Simulation summary

- Sc2Au3In (P-3m1): r²SCAN ε2^inter(0.5 eV) 105, ε2^inter(0.75 eV) 53, ε2^inter(1 eV) 33, ε2^inter(1.25 eV) 27, ε2^inter(1.5 eV) 23, ε2^inter(2 eV) 12
- BaPdUO₆ (P-31c): r²SCAN U 5f electron count per atom (filled states) 2.5, occupied U 5f band centre relative to the VBM -2.17 eV, O 2p electron count per atom (filled states) 4.7, occupied O 2p band centre relative to the VBM -2.69 eV
- Na3AgPu2S6 (C2/m): r²SCAN electron mass 10° off the a-axis 5.4 m_0, effective mass of electrons along the crystallographic b axis 19 m_0, electron effective mass at 10° from the normal to the ab plane 29 m_0
- Na₂CuMnI₆ (R3): r²SCAN+U+rVV10 minimum copper–iodine bond distance d_min 2.51 Å, minimum manganese–iodine bond distance d_min 2.78 Å, minimum sodium–iodine bond distance d_min 3.06 Å